HSE06 predicts that a Si dangling bond (backed by two N and one O) with Al in place of the Si near the interface of SiO2 on Si3N4 (0.7 Å into the a-Si3N4 from interface 2) (remark: one site in one model; includes a wider rearrangement of the stack; a hybrid's energy for a metal is a doubtful reference; not checked against measurements) has a passivation reaction energy (negative if exothermic) exchanging atoms with fcc Al and Si (Fermi level at mid-gap of amorphous Si3N4) of -1.97 eV.
HISS gives a Si dangling bond (backed by three O) with Al in place of the Si near the interface of SiO2 on Si(110) (4.3 Å into the a-SiO2 from interface 2) (remark: one site in one model; a hybrid's energy for a metal is a doubtful reference; not checked against measurements) a passivation reaction energy (negative if exothermic) exchanging atoms with fcc Al and Si (Fermi level at mid-gap of Si) of -1.44 eV.